First-principles data

1. Mg substituting for Si at the Σ11 (113)[1-10] symmetric tilt grain boundary in fluorite CoSi2, areal solute density 2.13 atoms/nm²: r²SCAN minimum Mg-Co distance 2.50 Å, minimum Mg-Si distance 2.64 Å, q_Bader(Mg solute) 1.59 e, expansion normal to the boundary relative to the clean boundary 0.12 Å